Simulation summary

* cubic scandium nitride, [110]–[001] shear strain: +3.38%: PET-OMat-S (machine-learned potential) lowest optical phonon at the zone centre (negative if imaginary) 270.6 cm⁻¹